{"compound": "delafossite-type CuNdO2", "system": "compare: mixture", "method": "LDA against the same mixture", "energy in LDA above the mixture of its competing phases [meV per atom]": 75}
{"compound": "InFeZnO4", "space_group": "P3m1, no. 156", "system": "transition: Néel", "method": "r2SCAN+U+rVV10 fit to orders", "Curie-Weiss temperature by the fit to orders [K]": -1238}
{"compound": "Cd3CuKS4", "space_group": "Cm, no. 8", "method": "r2SCAN", "density [g/cm³]": 4.33, "cohesive energy [eV/atom]": 3.00}
{"compound": "Co3Mn", "space_group": "P63/mmc, no. 194", "method": "r2SCAN", "energy of formation [eV/atom]": 0.1}
{"compound": "Al2B2P2O11", "space_group": "Imm2, no. 44", "method": "DD-r2SCANH", "excess of the least direct gap over the band gap by DD-r2SCANH [eV]": 0.00}
{"compound": "Ni9O10", "space_group": "Pmmm, no. 47", "method": "r2SCAN+U", "net moment [μB/atom]": 0.0}
{"compound": "LiVTc2O6", "space_group": "R3", "method": "r2SCAN", "calculated band gap [eV]": 0.6}
{"compound": "BeSr2N2", "space_group": "C2/m, no. 12", "method": "r2SCAN", "net moment [μB/atom]": 0.0}
{"compound": "CeRbCs2I6", "space_group": "I4/m, no. 87", "method": "r2SCAN+U", "energy of formation [eV/atom]": -1.8}
{"compound": "CuMn2Cl6", "space_group": "C2/m", "method": "PBE", "energy of formation [eV/atom]": -0.9}
{"compound": "KNaB2F8", "space_group": "R-3, no. 148", "method": "HSE06", "net moment [μB/atom]": 0.0}
{"compound": "CrCl", "space_group": "C2/m, no. 12", "method": "r2SCAN+rVV10", "net moment [μB/atom]": 0.0}
{"compound": "ReInO4F2", "space_group": "P-1, no. 2", "method": "r2SCAN+rVV10", "calculated band gap [eV]": 3.9}
{"compound": "Ru2NaAs2", "space_group": "I4/mmm, no. 139", "system": "without spin polarization", "method": "r2SCAN", "shear modulus [GPa]": 39, "Young's modulus [GPa]": 100}
{"compound": "V2SrO6", "space_group": "C2/c, no. 15", "method": "r2SCAN", "density [g/cm³]": 2.98, "energy above competing phases [meV/atom]": 22, "cohesive energy [eV/atom]": 5.93}
{"compound": "SnIn5Sb3Te", "space_group": "P1, no. 1", "method": "r2SCAN+rVV10", "energy of formation [eV/atom]": -0.2}